First-principles data

| Compound | Symmetry | Theory | Remark | Result |
|---|---|---|---|---|
| N4 Ta2 Zr1 | Cmcm | the RPA on formation and cohesion (on r2SCAN's orbitals) | from hcp Zr | formation energy by the RPA -1.30 eV per atom |
| Ge3 Rh5 | Pbam | the RPA on formation and cohesion (on r2SCAN's orbitals) | - | formation energy by the RPA -0.46 eV per atom; cohesive energy by the RPA 5.45 eV per atom |
| Ag1 Cu1 Zn2 | Fm3̄m | the RPA on formation and cohesion (on r2SCAN's orbitals) | - | formation energy by the RPA -0.05 eV per atom; cohesive energy by the RPA 2.11 eV per atom |
| Cr4 In1 S8 | F4̄3m | the RPA on formation and cohesion (on r2SCAN's orbitals) | from fcc In | formation energy by the RPA -0.86 eV per atom |
| Cu1 Sb1 | P6₃/mmc | the RPA on formation and cohesion (on r2SCAN's orbitals) | - | formation energy by the RPA 0.01 eV per atom; cohesive energy by the RPA 2.99 eV per atom |
| Ga3 Ru4 W1 | R3̄m | the RPA on formation and cohesion (on r2SCAN's orbitals) | - | formation energy by the RPA -0.33 eV per atom; cohesive energy by the RPA 5.69 eV per atom |
| Ba1 Pd1 Si3 | I4mm | the RPA on formation and cohesion (on r2SCAN's orbitals) | - | formation energy by the RPA -0.47 eV per atom; cohesive energy by the RPA 4.23 eV per atom |
| O1 Zr3 | R3̄c | the RPA on formation and cohesion (on r2SCAN's orbitals) | from hcp Zr | formation energy by the RPA -1.49 eV per atom |
| Ag1 O6 Ta1 W1 | R3 | the RPA on formation and cohesion (on r2SCAN's orbitals) | - | formation energy by the RPA -2.15 eV per atom; cohesive energy by the RPA 5.92 eV per atom |
| ScGe | Cmcm | the RPA on formation and cohesion (on r2SCAN's orbitals) | - | formation energy by the RPA -0.83 eV per atom; cohesive energy by the RPA 4.73 eV per atom |